Calculated properties

r²SCAN+rVV10 predicts that Gd2SiAt2 [P-3m1, trigonal] has an electron band mass of 0.39 m₀.
DFT-r2SCAN gives Tl2Zn3RuF12 [R-3m, rhombohedral] a number of electrons in occupied 4d states per Ru atom of 5.6, a centroid of the occupied Ru 4d PDOS (E_VBM = 0) of -4.00 eV, a number of electrons in occupied 2p states per F atom of 5.7 and a centroid of the occupied F 2p PDOS (E_VBM = 0) of -4.36 eV.
DFT-r2SCAN predicts that NaB3S5 [P1, triclinic] has a calculated min. direct gap of 2.86 eV.
DFT-r2SCAN gives MoNi2Pt6 [C2/m, monoclinic] a g(E_F) of 0.87 per eV per atom.
DFT-r2SCAN predicts that In2Nb3Cl9 [C2/m, monoclinic] has an electron mass 13° off the c-axis of 9.9 m₀, an electron effective mass along the b axis of 20 m₀ and an electron effective mass m* along a direction tilted 13° from the reciprocal axis a* of 29 m₀.
DFT-HSE06 predicts that CsRbAuF6 [Cm, monoclinic] has a calculated band-gap energy of 2.6 eV.
DFT-r2SCAN predicts that La3Ni7Ge4 [C2/m, monoclinic] has an interband imaginary permittivity ε″ at 3 eV of 12 and an interband imaginary permittivity ε″ at 5 eV of 9.0.
r²SCAN+rVV10 predicts that In2Bi [Fmmm, orthorhombic] has an electric field gradient V_zz at In of 1.46 ×10²¹ V/m², a (V_xx − V_yy)/V_zz at the In site of 0.59, a size of the In NMR quadrupolar coupling C_Q of 27.2 MHz, a highest pure quadrupole resonance frequency of indium of 4.41 MHz, an electric field gradient V_zz at Bi of -24.8 ×10²¹ V/m² and a (V_xx − V_yy)/V_zz at the Bi site of 0.25.
DFT-r2SCAN gives Mg3Rh2Ag2 [Cmmm, orthorhombic] a worst-axis ρ_0λ of 14.8 ×10⁻¹⁶ Ω m².
r²SCAN+rVV10 shifted to the HSE06 gap predicts that C12H12AgN3O5 [P-1, triclinic] has a threshold energy for direct absorption of 1 per micrometer of 3.46 eV, a calculated absorption threshold measured from the band-gap energy of 0.03 eV, a threshold energy for direct absorption of 10 per micrometer of 3.61 eV, a direct absorption coefficient at 589 nm of 0.00 per μm and a theoretical maximum power conversion efficiency of a 0.5 μm thick solar cell from direct absorption of 1.4 %.
DFT-r2SCAN predicts that Hf3N2 [R-3c] has a real relative permittivity (n² − k²) at 633 nm of 1.0 and an imaginary part of the dielectric function at 633 nm of 13.
DFT-r2SCAN predicts that Y3NiAl3Ge2 [P-62m, hexagonal] has a number of electrons in occupied 4d states per Y atom of 2.2, a mean energy of the filled yttrium 4d states measured from the Fermi level of -2.65 eV, a number of electrons in occupied 3d states per Ni atom of 8.9, a mean energy of the filled nickel 3d states measured from the Fermi level of -2.35 eV, a number of electrons in occupied 3p states per Al atom of 2.2 and a mean energy of the filled aluminum 3p states measured from the Fermi level of -3.47 eV.
r²SCAN+rVV10 gives Ta2NbTe6 [C2/m, monoclinic] a modulus of elasticity in shear of 26.4 GPa, a tensile modulus of 65.1 GPa, a Poisson's ratio σ of 0.23, a mass per unit volume of 8.42 g/cm^3, a bulk modulus of elasticity of 36.0 GPa and an A_U of 2.1.
r²SCAN+rVV10 gives Ba5Sb3Cl [P63/mcm, hexagonal] an E_hull of 0.0 meV per atom, a cohesive energy of 3.98 eV per atom, a mass per unit volume of 5.29 g/cm^3 and a SOC-corrected formation energy of -1.663 eV per atom.
r²SCAN + SOC gives Ni4Al [I4/m, tetragonal] a Ni orbital moment for magnetization along the c axis of 0.024 μ_B and a nickel orbital moment m_orb for S ∥ a of 0.031 μ_B.
DFT-r2SCAN gives SrCaCoN2 [C2/m, monoclinic] an avg. Bader charge (Sr) of 1.42 e, an avg. Bader charge (Ca) of 1.42 e, an avg. Bader charge (Co) of 0.48 e and an avg. Bader charge (N) of -1.66 e.